Au2Ba [P6/mmm] / PBEsol + spin-orbit coupling / electrical resistivity along the a axis at 300 K: 17 μΩ cm / resistivity parallel to c at 300 K: 32 μΩ cm
ScPtIn [P-62m] / PBEsol + spin-orbit coupling / electrical resistivity along the a axis at 300 K: 85 μΩ cm / resistivity parallel to c at 300 K: 41 μΩ cm